compound; symmetry; system; theory; remark; result
In-Ga-Zn oxide (amorphous, 2:1:1 metal atomic ratio); -; "Ga atom (bonded to 4 O; 3.45 Å from the defect) at an O vacancy with one H 2.1 Å away (charge -1; as H on metal; the missing O was bonded to 2 In and 1 Ga; the metals nearest to the vacant site are Ga at 1.5 Å, In at 1.7 Å, In at 2.3 Å, Ga at 3.8 Å and In at 3.9 Å)"; DFT-r2SCAN; "not checked against measurements; a learned potential made the glass; metals trap two of the electrons, and in HSE06 such forms are almost never as stable as charge +1; without the cell's charged background, about 0.2 eV higher per unit of positive charge; with the core hole its sign may differ"; "initial-state Ga 1s binding-energy shift (relative to its element's mean in the defect-free film) 0.11 eV; initial-state Ga 1s binding-energy shift (relative to the same atom without the defect) -0.02 eV"
amorphous InZnO_x (In/Zn = 1/1); -; "O atom (bonded to 1 In and 3 Zn; 3.06 Å from the defect) at an O vacancy (charge 0; the missing O was bonded to 3 In; nearest metals In at 2.0 Å, In at 2.3 Å, In at 2.6 Å, Zn at 3.2 Å and Zn at 3.3 Å)"; DFT-r2SCAN; "such values missed their lab check; a learned potential made the glass; it may ionize in a larger cell"; "quadrupole coupling C_Q of ¹⁷O -2.43 MHz; field-gradient asymmetry η 0.28"
gas-phase protolysis SiH(N(CH3)2)3 + N2H4 → SiH(N(CH3)2)2(NHNH2) + HN(CH3)2; -; -; r²SCAN-D4//ωB97X-D3(BJ); the same calculation in ωB97M-V missed its lab check on activation energies; activation enthalpy at 298 K (from separated reactants, singlet path) 88.9 kJ/mol
aluminum nitride; -; complex of germanium replacing aluminum and zirconium replacing aluminum (GeAl–ZrAl), charge -1, spin 1/2, about Cs symmetry, nucleus: Al with 4 N at 1.87 to 1.90 Å, 3.01 Å from the atom with the most spin, mean of 2 alike; r²SCAN on HSE06 geometries; -; "quadrupole coupling eQVzz/h of ²⁷Al -2.70 MHz; net spin on the atom (in its Voronoi cell) 0.026 electrons"
SiH2I2 adsorbed on a PtSi(011) slab (axes b < a < c), Si-terminated and precovered with 17.7 Pt per nm²; -; 1.58 nm² cell; RPBE//rev-vdW-DF2; "the same calculation in rev-vdW-DF2 missed its lab check on clean surfaces; an adsorbed state may be short-lived; it may split as it lands"; "adsorption energy (negative if bound) -0.01 eV; change in adsorption energy from the clean surface (positive if weaker) -0.30 eV"
one B atom on suspended 1H-MoS2 monolayer with a closest-spaced top–bottom pair of S vacancies; -; -; transition-state theory on rev-vdW-DF2 on r²SCAN+rVV10 geometries; "not checked against measurements; bonds of the sheet break open; only between two bound sites, not for getting free; leaving the opening costs more; rough, by a factor of ten or more; no tunnelling"; "log10 of the rate of crossing the barrier through the sheet in s⁻¹ (from where it lands, 25 °C) 1.2; log10 of the rate of crossing the barrier through the sheet in s⁻¹ (from where it lands, 400 °C) 7.7"
C/WSi2(112) (adatom, Si-terminated tetragonal substrate, preadsorbed Si at 14.5 nm⁻²); -; 1.24 nm² cell; rev-vdW-DF2; "this method missed its lab check on clean surfaces; the surface itself rearranges; the search may have missed a lower arrangement of the layer"; change in adsorption energy from the clean surface (positive if weaker) -1.21 eV
Al/Ru-terminated RuAl(110) with adsorbed CH2C(C)CC; -; -; RPBE//rev-vdW-DF2; the same calculation in rev-vdW-DF2 missed its lab check; formation energy (against CH4(g) and H2(g)) 7.83 eV
gallium nitride; -; complex of lithium replacing gallium and manganese replacing gallium (LiGa–MnGa), charge 0, Cs symmetry, local vibrational mode: the 5th highest of 7, in a phonon gap; DFT-r2SCAN; -; "share of the mode's kinetic energy (on the defect's Li) 0.33; share of the mode's kinetic energy (on an N 2.00 Å from the defect's Li) 0.20; share of the mode's kinetic energy (on an N 1.99 Å from the defect's Li, the higher in share of 2 such) 0.07; share of the mode's kinetic energy (on a nearby Ga) 0.06; share of the mode's kinetic energy (on an N 1.99 Å from the defect's Li, the lower in share of 2 such) 0.05; angle of the motion from the c axis (for the defect's Li) 34 degrees"
N2 adsorbed on the (110) face of molybdenum already covered with 2.3 cyclopentadienyl ligands per square nanometer; -; 1.75 nm² cell; rev-vdW-DF2; -; "net Bader charge on the adsorbate -1.50 e; work function change on adsorption 0.14 eV; highest harmonic wavenumber of the adsorbate 1055 cm-1"
InGaZnO4; P2/m; Mg on Zn's site next to a vacancy of In, with its cations ordered, on the In site with 6 O neighbours at a mean 2.19 Å, net spin 1 μB at charge -2 and 0 μB at charge -3; HISS; "the same atoms are lower as another defect; the pair isn't bound at some charges; such barriers missed their lab check, and real ones can be far lower"; "classical capture barrier from the configuration-coordinate curves (electron capture at charge -2) 0.04 eV; Marcus capture barrier (electron capture at charge -2) 0.05 eV; Marcus capture barrier (hole capture at charge -3) 0.11 eV"
β-Si3N4; P63/m; C on Si's site next to Ti on Si's site, charge +1, spin 1/2, about C1 symmetry, nucleus: C with 3 N at 1.36 to 1.39 Å, part of the defect, 2.6 Å from the atom with the most spin; r²SCAN on HSE06 geometries; -; net spin on the atom (in its Voronoi cell) 0.000 electrons
pristine bixbyite Y2O3(111); -; etch step CH3F(g) → CH3 (on 1 O) + F (on 3 Y) (CH3F breaking its C-F bond), 1.94 nm² cell; transition-state theory on r²SCAN+rVV10; not checked against measurements; "log10 of the rate of crossing the barrier in s⁻¹ (from the gas at 1 Torr, per free site, 250 °C) -4.4; log10 of the rate of crossing the barrier in s⁻¹ (from the gas at 1 Torr, per free site, 600 °C) -1.3; log10 of the rate constant of crossing the barrier in s⁻¹ (from the adsorbed state, 25 °C) -11.9; log10 of the rate constant of crossing the barrier in s⁻¹ (from the adsorbed state, 250 °C) -1.5; log10 of the rate constant of crossing the barrier in s⁻¹ (from the adsorbed state, 600 °C) 4.1"
reaction AlH(EtCp)* → AlH* + (EtCp)* on Al/Co-terminated CoAl(110); -; -; harmonic transition-state theory on optB88-vdW//rev-vdW-DF2; "the same calculation in rev-vdW-DF2 missed its lab check on barriers; an adsorbate's ring lies on the surface, and has nearly left its metal; no saddle, and the path may rise further"; "log10 of the forward rate constant in s⁻¹ (200 °C) 5.7; log10 of the forward rate constant in s⁻¹ (300 °C) 7.0; log10 of the forward rate constant in s⁻¹ (400 °C) 8.0"
alpha-Al2O3; R-3c; Ga on Al's site next to Mg on Al's site, charge +2, spin 3/2, about C1 symmetry, nucleus: O with 4 Al at 1.87 to 2.02 Å, 4.47 Å from the atom with the most spin; DD-PBE0 on HSE06 geometries; -; "isotropic ¹⁷O hyperfine coupling a -6.69 MHz; axial ¹⁷O hyperfine coupling b (A∥ = a + 2b) -6.45 MHz; quadrupole coupling eQVzz/h of ¹⁷O -0.99 MHz; net spin on the atom (in its Voronoi cell) 0.107 electrons"
A-type lanthanum oxide; -; antimony replacing lanthanum (SbLa), net spin 0 μB at charge +2 and 1 μB at charge +1, in a metastable form at charge +1; DFT-r2SCAN; "one charge is never the lowest (negative U); one vibration describes it poorly; such values missed their lab check"; "Huang Rhys factor (charge +2, from the geometry of charge +1) 57; effective phonon energy (charge +2, along the +2/+1 configuration coordinate) 37 meV; effective phonon energy (charge +1, along the +2/+1 configuration coordinate) 21 meV"
amorphous Ga-Zn oxide (Ga:Zn = 1:1); -; "O atom (bonded to 1 Ga and 2 Zn; 3.60 Å from the defect) at an O vacancy (charge +2; the missing O was bonded to 2 Ga and 1 Zn; nearest metals Ga at 3.0 Å, Zn at 3.0 Å, Ga at 3.0 Å, Ga at 3.0 Å and Ga at 3.7 Å)"; DFT-r2SCAN; "not checked against measurements; a learned potential made the glass; includes a lasting rearrangement of the glass; without the cell's charged background, about 0.2 eV higher per unit of positive charge; with the core hole its sign may differ"; "initial-state O 1s binding-energy shift (relative to its element's mean in the defect-free film) -0.47 eV; initial-state O 1s binding-energy shift (relative to the same atom without the defect) -0.17 eV"
gas-phase dissociative ionization e⁻ + ScEt2(NH2) → ScEt2 + NH2⁺ + 2 e⁻; -; -; PBE0-D3(BJ)//ωB97X-D3(BJ); not checked against measurements; thermochemical threshold energy at 0 K 15.40 eV
zinc-blende GaP; F-43m; N on P's site next to a vacancy of Ga, charge -3, atom: Ga with 1 N at 1.91 Å and 3 P at 2.42 Å, 1.9 Å from the defect; r²SCAN ΔSCF; "such values missed their lab check, which had only other elements; one k-point can split like atoms by about 0.3 eV"; "core-level Ga 2p binding-energy shift (relative to the perfect crystal) -0.89 eV; initial-state part of the Ga 2p shift (relative to the perfect crystal) -1.06 eV; final-state (screening) part of the Ga 2p shift (relative to the perfect crystal) 0.17 eV"
SiCl4 adsorbed on Si-terminated NbSi2(10-12) precovered with 16.3 F per nm²; -; 1.53 nm² cell; rev-vdW-DF2; "the surface itself rearranges; the layer rearranges into a lower form than its reference; the layer has a lower arrangement that the search missed; may include a further rebuilding of the surface"; "net Bader charge on the adsorbate 0.03 e; work function change on adsorption -0.06 eV; highest harmonic wavenumber of the adsorbate 594 cm-1"
F located at the Σ7 (0001) twist grain boundary of hcp Ru; -; most stable interstitial site, one solute atom per 1.33 nm²; DFT-r2SCAN; this method missed its lab check; segregation energy from a substitutional site in bulk Ru (negative if bound) -0.64 eV
Ti(cyclo[CCHCHCHCH])(CH3)2Cp adsorbed on Si/Ti-terminated C54-TiSi2(131) (axes a < b < c); -; -; rev-vdW-DF2; an adsorbate's ring lies on the surface, and has nearly left its metal; "net Bader charge on the adsorbate -0.62 e; work function change on adsorption (one adsorbate per 1.84 nm²) -0.20 eV; highest harmonic wavenumber of the adsorbate 3170 cm-1"
reaction ScCp2Cl* + Si* → ScCp2* + SiCl* on Sc/Si-terminated ScSi(010) (axes c < a < b); -; -; harmonic transition-state theory on rev-vdW-DF2; "this method missed its lab check on barriers; a bond is so stretched that an adsorbate may be little more than its pieces; no saddle, and the path may rise further"; log10 of the backward rate constant in s⁻¹ (300 °C, per site at unit coverages) -0.2
amorphous In-Zn oxide (In:Zn = 1:5); -; O atom (neighbours Zn at 1.96 Å (which has 4 O), Zn at 2.03 Å (4 O), Zn at 2.03 Å (4 O), In at 2.16 Å (5 O)), defect-free, quenched sample 6, rearranged to a lower form, 1 eV broadening, energy scale calibrated to ZnO's measured peak; r²SCAN with half a core hole; "such values missed their lab check; a learned potential made the glass"; peak energy of the O K-edge absorption (5th of 5 peaks) 547.3 eV